the reaction MoI3* → MoI2* + I* on Si-terminated hexagonal MoSi2(10-11) by RPBE//rev-vdW-DF2 (remark: the surface itself rearranges; no saddle, as the path falls straight to the products) -> maximum energy along the proposed reaction path, relative to the adsorbed reactant 0.00 eV
Co(CO)3(NO)* → Co(CO)2(NO)* + CO* over CoSi(100) terminated by Co and Si, I precoverage 4.3 nm⁻², surface cell area 1.17 nm² by rev-vdW-DF2 (remark: this method missed its lab check on clean surfaces' barriers; the surface itself rearranges; an adsorbed state may be short-lived; the barrier may be far too high, as the top wasn't joined to the reactant; no saddle, as the path falls straight to the products) -> maximum energy along the proposed reaction path, relative to the adsorbed reactant 0.69 eV